Simulation summary

formula & symmetry & case & functional & calculated minimum direct band gap [eV] \\
\hline
HfS$_{8}$Sn$_{2}$Ti & C2/m & +2.4% (001) biaxial strain & r²SCANh & 0.825 \\